Q: What does SCAN give for CdHgSSe (space group R3m)?
A: The average volume per atom is 27.1 Å3/atom.

Task: estimate the DFT (LDA) result for tantalum vanadium selenide (TaVSe5) (space group I4mm) (at 3 GPa).
Answer: average volume per atom 33.1 Å3/atom